First-principles data

DFT-r2SCAN gives Cd3GaSbSe2S (Pmm2) a density ρ of 5.33 g/cm³ and a cohesive energy of 2.68 eV/atom.
DFT-r2SCAN gives NaPb2LaSnSe5 (P1) a density ρ of 6.27 g/cm³, an E_hull (compound itself excluded from the hull) of 15 meV atom⁻¹ and a cohesive energy of 3.81 eV/atom.
DFT-r2SCAN gives V2Al2C (R-3m, No. 166) (spin-orbit: if heavy) a ρ_ph(300 K) along the best-conducting direction (r2SCAN, SOC-corrected where applicable) of 19.63 μΩ·cm, a ρ_max/ρ_min over directions (r2SCAN, SOC-corrected where applicable) of 2.13, a phonon-limited electrical resistivity at 77 K from the Ziman formula of 1.41 μΩ·cm, a relative increase in electron-phonon resistivity with temperature at room temperature in r²SCAN (spin-orbit correction included, if any) of 0.444 % per K, a Drude relaxation time at room temperature (r2SCAN, with any spin-orbit correction) of 18.4 fs and a plasma energy ħω_p calculated with r2SCAN, including any SOC shift of 3.34 eV.
r²SCAN+rVV10 gives CdP (Pbca, No. 61) a density ρ of 5.61 g/cm³, an E_hull (compound itself excluded from the hull) of 13 meV atom⁻¹ and a cohesive energy of 2.57 eV/atom.